First-principles data

formula, system, functional, remark, density of states within about 0.4 eV of the Fermi energy [states/eV per atom]
WMo2O8, "neutral molybdenum-site vacancy (V_Mo) in a sheet, 33-atom supercell", optPBE-vdW, "doubtful: a missing or small moment may come from starting with too little spin, or none", 0.450